DFT results

## CaTi2Ir2 in #139
PBEsol results
enthalpy of formation: -0.66 eV atom⁻¹

## SrPbSn2O6 in #146
PBEsol results
enthalpy of formation: -1.88 eV atom⁻¹

## ordered Ga0.6In0.4As0.8Sb0.2 in #44
HSE06 results
enthalpy of formation: -0.35 eV atom⁻¹

## YRuAl in P-6m2
LDA results
enthalpy of formation: -0.41 eV atom⁻¹

## ordered PbSi0.25Ge0.75 in #160
r2SCAN+rVV10 results
enthalpy of formation: 0.34 eV atom⁻¹

## ordered Mg0.5Zn0.5Se in #160
vdW-DF3-opt1 results
remark: doubtful: it includes the strain energy of another functional's geometry
enthalpy of formation: -0.95 eV atom⁻¹

## SnVAsO6 in #149
HSE06 results
remark: not the ground state
enthalpy of formation: -1.77 eV atom⁻¹

## MgNbCu4 in #216
PBEsol results
enthalpy of formation: 0.07 eV atom⁻¹

## Ge2Si3 in Cm
r2SCAN+rVV10 results
enthalpy of formation: 0.01 eV atom⁻¹

## BaAgAl6 in #123
r2SCAN+SOC results
enthalpy of formation: -0.19 eV atom⁻¹

## Na3HF2 in #71
r2SCAN+D3(BJ)-ATM results
enthalpy of formation: -2.09 eV atom⁻¹

## Co3Ag2Ru3 in #156
r2SCAN+rVV10 results
remark: not the ground state
enthalpy of formation: 0.29 eV atom⁻¹

## Ti2Te in P63/mmc
RPA@r2SCAN results
enthalpy of formation: -0.36 eV atom⁻¹

## Ba2SiF8 in #12
r2SCAN+D3(BJ) results
enthalpy of formation: -3.89 eV atom⁻¹

## V3MoW in #63
optB88-vdW results
remark: doubtful: it includes the strain energy of another functional's geometry
enthalpy of formation: -0.09 eV atom⁻¹

## ordered Mg0.4Cd0.2Hg0.2Zn0.2S in #8
PET-OMat-S (machine-learned potential) results
enthalpy of formation: -0.88 eV atom⁻¹